Computed values

F/Si(100)-(2×1) (1 ML, one F per dimer atom), Si atom (in SiH2; bonded to 2 H, and to F and Si of the surface) of reacted Si2H6 (split into H4Si (with no bond to the surface) and FH2Si (with F from the slab, on Si)), coverage 0.85 per nm² by PBEsol ΔSCF on r2SCAN+rVV10 geometries (remark: its lab check passed, but had no case like this; other products may be lower) → core-level Si 2p3/2 binding energy (from the vacuum level of the adsorbate-free surface, calibrated to one measured line) 107.05 eV, core-level Si 2p3/2 binding-energy shift (relative to the substrate's own line) 1.41 eV